An O atom (bonded to 3 In and 1 Ga; 3.86 Å from the defect) at interstitial H (charge +1; as a hydroxyl; nearest metals Zn at 2.4 Å, Ga at 2.5 Å, In at 2.7 Å, Zn at 2.8 Å and Zn at 2.9 Å) in amorphous In-Ga-Zn oxide (In:Ga:Zn = 1:2:1) was studied in r2SCAN (remark: such values missed their lab check; a learned potential made the glass), where its ¹⁷O C_Q equals 2.69 MHz and its quadrupole asymmetry parameter η equals 0.07.